Computed values

Mg3AsBi (Cmme) (at 2 GPa) was studied in GGA-PBE, where its atomic volume equals 26.0 A^3/atom.